Computed values

- OH adsorbed on Co(0001) precovered with 1 ML H in fcc hollows, adsorbed as the whole molecule, 1.19 per square nanometre: r2SCAN+rVV10 (remark: at best metastable, as a reacted form is lower in r2SCAN+rVV10; a bond of the surface opens) distortion energy of the surface on adsorption 1.19 eV, adsorbate deformation energy 0.01 eV, ΔE_int of the deformed adsorbate and slab -3.38 eV, nonlocal dispersion component of E_ads -0.13 eV, ZPE change on adsorption 0.13 eV, highest harmonic vibrational frequency of the adsorbate 3822 cm⁻¹
- Mo(110)/a-Al2O3/Mo(110) (+6.2 O/nm²), O atom (bonded to 2 Al at 1.70 to 1.72 Å with an angle of 142°; 3.1 Å from the defect's centre; 2.7 Å into the amorphous Al2O3 from the electrode's outer plane) at Si on Mo's site (0.3 Å into the electrode from the electrode's outer plane) in a stack: PBEsol ΔSCF on r2SCAN geometries (remark: atoms' shifts narrowly missed their lab check; one small model of the interface; the stack has a lower, rebuilt form; the oxide's binding energies are probably too high) O 1s XPS peak position in binding energy (E_F = 0, calibrated to one measured peak) 530.34 eV
- monoclinic scandium aluminum nitride ScAl7N8 [No. 8], lithium interstitial (Li_i), atomically ordered alloy: HSE06 hybrid DFT (remark: a lower state may be missing; this method missed its lab check on levels) 300 K emission peak width (FWHM) for capture of a VBM hole by the 0 charge state 0.70 eV
- amorphous Ga-Zn-O with Ga:Zn = 5:1, Zn atom (neighbours O at 1.96, 1.96, 2.07 and 2.08 Å; nearest metal Ga at 2.92 Å; 3.93 Å from the defect) at an O vacancy (charge +2; the missing O was bonded to 3 Ga; nearest metals Ga at 1.5 Å, Ga at 2.0 Å, Ga at 2.8 Å, Ga at 3.0 Å and Ga at 3.4 Å): r2SCAN meta-GGA (remark: such values missed their lab check; a learned potential made the glass) C_Q(⁶⁷Zn) 17.7 MHz, electric field gradient asymmetry parameter 0.27
- AlH3(N(CH3)3) adsorbed on Mo(110) precovered with 2.3 (Cp) per nm², 1.75 nm² cell: rev-vdW-DF2 (remark: it may split as it lands) shortest interfacial Al–Mo bond, adsorbate Al to surface Mo 2.57 Å, shortest interfacial H–Mo bond, adsorbate H to surface Mo 1.85 Å, d(Al–N) in the adsorbate 2.06 Å, longest intra-adsorbate C-N bond length 1.49 Å, longest intra-adsorbate Al-H bond length 1.80 Å
- dissociation of adsorbed AlCl3 into adsorbed AlCl2 and Cl on the Br-covered, Al-terminated Al3Ti(110) surface (8.6 Br nm⁻²), 1.4 nm² of surface per periodic cell: harmonic transition-state theory on optB88-vdW//rev-vdW-DF2 (remark: the same calculation in rev-vdW-DF2 missed its lab check on clean surfaces' barriers; the layer has a lower arrangement that the search missed; the surface itself rearranges; the layer rearranges into a higher form than its reference, and a lower one may exist; may include a further rebuilding of the surface; only an estimate, as no saddle converged; may be too fast, as any rise to the separated fragments isn't counted) common logarithm of the reaction probability per surface collision from the gas phase at 300 °C, layer blocking not included -6.8
- outward H diffusion at ZrSi2(021) (Si-terminated), axes c < a < b, the most weakly bound atom of an adsorbed layer of 9.8 H atoms/nm² (6 per cell), with the others left on the surface, from its most stable site 2.58 to 5.16 Å deep to that up to 2.58 Å deep, no tunneling: RPBE + harmonic transition-state theory on rescaled rev-vdW-DF2 geometries and vibrations (remark: not checked against measurements) log10 k (k in s⁻¹) at 200 °C 10.8, log10 k (k in s⁻¹) at 300 °C 11.2, log10 k (k in s⁻¹) at 400 °C 11.5
- reduced-density amorphous InGaZnO4 (ρ = 5.53 g cm⁻³), In atom (neighbours O at 2.12, 2.16, 2.24 and 2.42 Å; nearest metal Zn at 3.14 Å; 2.63 Å from the defect) with the most spin in its sphere at an O vacancy holding one H (charge 0; as H on metal; the missing O was bonded to 1 In, 1 Ga and 1 Zn; nearest metals Ga at 1.7 Å, Zn at 2.2 Å, In at 2.6 Å, Zn at 3.1 Å and Zn at 3.5 Å): r2SCAN meta-GGA (remark: a learned potential made the glass; this form is never the stable one in HSE06) spin-up minus spin-down s-electron count in the atomic PAW sphere 0.199 electrons, p component of the local spin magnetization in the PAW sphere 0.091 electrons, atomic d spin population ρ_d within the PAW radius -0.006 electrons